Simulation summary

Task: estimate the r2SCAN+rVV10 with HSE06 band edges result for R-3m Bi(01-12) on an Ia-3 Sc2O3(110) substrate (remark: this method failed a lab check: a barrier's change between two metals on one substrate).
Answer: electron barrier 2.68 eV and hole barrier 3.00 eV

Task: estimate the r2SCAN+rVV10 with HSE06 band edges result for Fm-3m Al(110) on Fdd2 Ba3P4(010) (remark: this method failed a lab check: a barrier's change between two metals on one substrate).
Answer: electron barrier 0.637 eV and hole barrier 0.433 eV

Task: estimate the r2SCAN+rVV10 with HSE06 band edges result for Pm-3m AuZn(110) on an Im-3 IrAs3(110) substrate (remark: this method failed a lab check: a barrier's change between two metals on one substrate).
Answer: electron barrier 1.06 eV and hole barrier -0.335 eV

Task: estimate the r2SCAN+rVV10 with HSE06 band edges result for I4/m Hf5Te4(110) on an I4/m CsAgO(110) substrate (remark: this method failed a lab check: a barrier's change between two metals on one substrate).
Answer: electron barrier 0.513 eV and hole barrier 2.22 eV

Q: What does r2SCAN+rVV10 with HSE06 band edges give for Fm-3m TiN(100) on an I-42d CuInTe2(001) substrate (remark: this method failed a lab check: a barrier's change between two metals on one substrate)?
A: The electron barrier is 0.791 eV and the hole barrier is 0.0399 eV.

Q: What does r2SCAN+rVV10 with HSE06 band edges give for Fm-3m Ag(100) on a P4/nmm ThOSe(001) substrate (remark: this method failed a lab check: a barrier's change between two metals on one substrate)?
A: The electron barrier is -0.268 eV and the hole barrier is 1.58 eV.

Task: estimate the r2SCAN+rVV10 with HSE06 band edges result for Fm-3m Au(100) on Ima2 Sr2In2O5(100) (remark: this method failed a lab check: a barrier's change between two metals on one substrate).
Answer: electron barrier 1.86 eV and hole barrier 0.436 eV

Q: What does r2SCAN+rVV10 with HSE06 band edges give for monolayer HfS2 on TiC(100) (remark: this method failed a lab check: a barrier's change between two contacts, against spectra)?
A: The electron barrier is 0.262 eV and the hole barrier is 1.79 eV.

Task: estimate the r2SCAN+rVV10 with HSE06 band edges result for a CoSi2(111) contact to single-layer TiS3 (remark: this method failed a lab check: a barrier's change between two contacts, against spectra).
Answer: electron barrier 0.281 eV and hole barrier 0.835 eV

Task: estimate the r2SCAN+rVV10 with HSE06 band edges result for I-4 Ni3P(110) on a C2/m Zn2V2O7(110) substrate, fit 2 (remark: this method failed a lab check: a barrier's change between two metals on one substrate).
Answer: electron barrier 0.320 eV and hole barrier 3.13 eV

Task: estimate the r2SCAN+rVV10 with HSE06 band edges result for a Sn(100) contact to single-layer InSe (remark: this method failed a lab check: a barrier's change between two contacts, against spectra).
Answer: electron barrier 0.244 eV and hole barrier 2.17 eV

Q: What does r2SCAN+rVV10 with HSE06 band edges give for Fm-3m CoSi2(111) on F-43m BN(110) (remark: this method failed a lab check: a barrier's change between two metals on one substrate)?
A: The electron barrier is 2.72 eV and the hole barrier is 3.07 eV.